BaNa2Si4 (Ima2) / DFT-r2SCAN / flatness of the equilibrium shape: 1.17